Calculated properties

## Y4Ti3SnO14 [R-3m, #166]
DD-RSH-CAM with spin-orbit coupling results
calculated energy gap: 5.99 eV